DFT results

DFT-r2SCAN gives BaMg6Ga2 (P4/mmm) a crystallographic density Dx of 3.20 g/cm3, an energy relative to the most stable decomposition products of 15 meV per atom, a cohesive energy of 2.22 eV per atom and a total density of states (TDOS) at EF of 0.37 per eV per atom.
In experiments on Ni3S4 (Fd-3m), the density is 4.77 g/cm³ (cubic, 298 K). r²SCAN+rVV10 gives trinickel tetrasulfide (#227) a crystallographic density Dx of 4.90 g/cm3, an energy relative to the most stable decomposition products of -19 meV per atom, a cohesive energy of 4.37 eV per atom and a total density of states (TDOS) at EF of 0.41 per eV per atom.
rev-vdW-DF2 predicts that TaTe₃ (#63) has a crystallographic density Dx of 8.81 g/cm3, an energy relative to the most stable decomposition products of 1 meV per atom and a total density of states (TDOS) at EF of 0.48 per eV per atom.
DFT-r2SCAN predicts that Sc₃Zr₂N₅ (#71) has a crystallographic density Dx of 5.53 g/cm3, a cohesive energy of 6.86 eV per atom and a total density of states (TDOS) at EF of 0.196 per eV per atom.
DFT-r2SCAN predicts that SrFeSbO₅ (#55) has a crystallographic density Dx of 5.43 g/cm3, an energy relative to the most stable decomposition products of 77 meV per atom and a cohesive energy of 4.96 eV per atom.
DFT-r2SCAN predicts that BaBiHf₇O₁₆ (#1) has a crystallographic density Dx of 9.54 g/cm3, an energy relative to the most stable decomposition products of 101 meV per atom and a cohesive energy of 7.23 eV per atom.
DFT-HSE06 predicts that La₂SiP (#63) has a crystallographic density Dx of 5.17 g/cm3 and an energy relative to the most stable decomposition products of 4 meV per atom.
DFT-r2SCAN predicts that Sc₃ZrN₃ (#217) has a crystallographic density Dx of 4.76 g/cm3, an energy relative to the most stable decomposition products of 51 meV per atom, a cohesive energy of 6.42 eV per atom and a total density of states (TDOS) at EF of 0.35 per eV per atom.
r²SCAN+U+rVV10 gives monoclinic Gd₂MoO₆ a crystallographic density Dx of 7.17 g/cm3 and an energy relative to the most stable decomposition products of -58 meV per atom.
r²SCAN0 gives Sr₄Ca₁₁CdO₁₆ (#139) a crystallographic density Dx of 4.15 g/cm3 and an energy relative to the most stable decomposition products of 46 meV per atom.
r²SCAN+rVV10 gives sodalite-type Cd₄Al₆O₁₂Te a crystallographic density Dx of 4.31 g/cm3, an energy relative to the most stable decomposition products of 22 meV per atom and a cohesive energy of 5.36 eV per atom.
DFT-r2SCAN gives ZrVFe (#38) a crystallographic density Dx of 6.97 g/cm3, an energy relative to the most stable decomposition products of 11 meV per atom, a cohesive energy of 5.10 eV per atom and a total density of states (TDOS) at EF of 0.76 per eV per atom.
DFT-r2SCAN predicts that V₅Si₃B (#193) has a crystallographic density Dx of 5.43 g/cm3, an energy relative to the most stable decomposition products of 1 meV per atom, a cohesive energy of 5.52 eV per atom and a total density of states (TDOS) at EF of 0.56 per eV per atom.
DFT-r2SCAN predicts that Ta₃Pd₂ (#139) has a crystallographic density Dx of 15.03 g/cm3, an energy relative to the most stable decomposition products of 2 meV per atom, a cohesive energy of 6.72 eV per atom and a total density of states (TDOS) at EF of 0.66 per eV per atom.
r²SCAN+rVV10 gives As₂Te₂S (#166) a crystallographic density Dx of 5.66 g/cm3, an energy relative to the most stable decomposition products of 31 meV per atom and a cohesive energy of 2.88 eV per atom.
r²SCAN+U predicts that chromium metaphosphate (#14) has a crystallographic density Dx of 2.50 g/cm3 and an energy relative to the most stable decomposition products of -46 meV per atom.
In the lab, AlB2 (P6/mmm) shows a density of 3.19 g/cm³ (298 K). r²SCAN+rVV10 predicts that aluminum diboride (#191) has a crystallographic density Dx of 3.19 g/cm3, an energy relative to the most stable decomposition products of 16 meV per atom, a cohesive energy of 5.50 eV per atom and a total density of states (TDOS) at EF of 0.12 per eV per atom.
DFT-r2SCAN predicts that Pd₈Se (#139) has a crystallographic density Dx of 11.32 g/cm3, an energy relative to the most stable decomposition products of 75 meV per atom, a cohesive energy of 3.95 eV per atom and a total density of states (TDOS) at EF of 1.32 per eV per atom.
r²SCAN+D4 gives B16PoSe15 (Cm) a crystallographic density Dx of 4.83 g/cm3 and an energy relative to the most stable decomposition products of 53 meV per atom.
DFT-r2SCAN gives lithium lanthanum tungstate (#2) a crystallographic density Dx of 6.65 g/cm3, an energy relative to the most stable decomposition products of -10 meV per atom and a cohesive energy of 6.41 eV per atom.
r²SCAN+rVV10 predicts that BiNiSe (#198) has a crystallographic density Dx of 9.72 g/cm3, an energy relative to the most stable decomposition products of -1 meV per atom, a cohesive energy of 3.66 eV per atom and a total density of states (TDOS) at EF of 0.49 per eV per atom.
DFT-r2SCAN predicts that Mg₂Pt₆B (#123) has a crystallographic density Dx of 15.33 g/cm3, an energy relative to the most stable decomposition products of 89 meV per atom, a cohesive energy of 5.47 eV per atom and a total density of states (TDOS) at EF of 0.45 per eV per atom.
When MgGeP2 (sphalerite, F-43m) is measured, the density is 2.92 g/cm³ (298 K, X-ray). DFT-r2SCAN predicts that magnesium germanium phosphide (#122) has a crystallographic density Dx of 2.99 g/cm3, an energy relative to the most stable decomposition products of 4 meV per atom and a cohesive energy of 3.49 eV per atom.
DFT-r2SCAN gives LaAuO₃ (#57) a crystallographic density Dx of 8.43 g/cm3, an energy relative to the most stable decomposition products of -58 meV per atom and a cohesive energy of 5.27 eV per atom.
DFT-r2SCAN gives Ca₂MgZn₂ (#71) a crystallographic density Dx of 3.13 g/cm3, an energy relative to the most stable decomposition products of 12 meV per atom, a cohesive energy of 1.99 eV per atom and a total density of states (TDOS) at EF of 0.51 per eV per atom.
DFT-r2SCAN gives SrBi₃ (#221) a crystallographic density Dx of 9.20 g/cm3, an energy relative to the most stable decomposition products of 55 meV per atom, a cohesive energy of 2.64 eV per atom and a total density of states (TDOS) at EF of 0.44 per eV per atom.
DFT-r2SCAN predicts that In₁₂(PClF₅)(PF₆)₁₁ (#8) has a crystallographic density Dx of 3.56 g/cm3, an energy relative to the most stable decomposition products of 40 meV per atom and a cohesive energy of 3.99 eV per atom.
r²SCAN+U predicts that BiTiNbO6 (P1) has a crystallographic density Dx of 6.11 g/cm3 and an energy relative to the most stable decomposition products of 12 meV per atom.
r²SCAN+rVV10 predicts that CdZn3Se4 (P-43m) has a crystallographic density Dx of 5.44 g/cm3, an energy relative to the most stable decomposition products of 14 meV per atom and a cohesive energy of 2.94 eV per atom.
r²SCAN+rVV10 gives La₉As₅O₅ (#85) a crystallographic density Dx of 6.08 g/cm3, an energy relative to the most stable decomposition products of 41 meV per atom, a cohesive energy of 6.13 eV per atom and a total density of states (TDOS) at EF of 0.35 per eV per atom.
DFT-r2SCAN predicts that Sr₃FeRhO₆ (#167) has a crystallographic density Dx of 5.90 g/cm3, an energy relative to the most stable decomposition products of -15 meV per atom and a cohesive energy of 5.30 eV per atom.
DFT-r2SCAN gives MgAu2 (Cmcm) a crystallographic density Dx of 13.31 g/cm3, an energy relative to the most stable decomposition products of 4 meV per atom, a cohesive energy of 3.33 eV per atom and a total density of states (TDOS) at EF of 0.25 per eV per atom.